First-principles data

Cu (111), bare, full inhibitor layer of bis(dimethylamino)dimethylsilane (bound by SiMe2(NMe2)2 → SiC6H17N2* + ½ H2), 1.48 nm² periodic slab, molecular surface concentration 2.0 nm⁻² by optB88-vdW//r2SCAN+rVV10 (remark: r2SCAN+rVV10 missed its lab check on layers' densities and losses; the full layer is unfavourable at 200 °C and 100 Pa; this layer may not form) → mean reaction energy per molecule 0.00 eV, reaction energy of putting back the most weakly held molecule -0.18 eV
amorphous Al2O3 with 7.2 OH per nm², full inhibitor layer of butanoic acid (bound by nPrCOOH + OH* → C4H7O2* + H2O), 1.11 nm² cell, 4.5 molecules per nm² by rev-vdW-DF2//r2SCAN+rVV10 (remark: r2SCAN+rVV10 missed its lab check on layers' densities and losses; one patch of a glass that a learned potential made; the slab has a lower form) → mean reaction energy per molecule -0.49 eV, reaction energy of putting back the most weakly held molecule -0.47 eV